DFT results

The metal atom (of those within 4 Å) whose 1s level changes most at an O vacancy (charge +2) in melt-quenched amorphous InGaZnO4 (quench rate 270 K/ps) was studied in HSE06 ΔSCF on r2SCAN geometries (remark: not checked against measurements; a learned potential made the glass; without the cell's charged background, about 0.2 eV higher per unit of positive charge; most sites include a lasting rearrangement of the glass), where its ΔE_B(Ga 2p) relative to the Ga average in the defect-free film (mean of 8 sites where the atom is Ga) equals 0.80 eV, its Ga 2p binding energy minus its mean value in the defect-free film (minimum over 8 Ga sites) equals 0.34 eV, its Ga 2p binding energy minus its mean over Ga atoms in the defect-free film, highest of 8 sites where the atom in question is Ga equals 1.55 eV, its ΔE_B(Zn 2p) relative to the Zn average in the defect-free film (mean of 11 sites where the atom is Zn) equals 0.51 eV, its Zn 2p binding energy minus its mean value in the defect-free film (minimum over 11 Zn sites) equals -0.33 eV and its Zn 2p binding energy minus its mean over Zn atoms in the defect-free film, highest of 11 sites where the atom in question is Zn equals 0.93 eV.